First-principles data

Compound & Symmetry & Method & E_f [eV atom⁻¹] \\
\hline
orthorhombic AlNb2Mo & Immm, #71 & MACE-MPA-0 (machine-learned potential) & -0.2 \\
monoclinic WVS4 & Cm, #8 & RPA@r2SCAN & -1.0 \\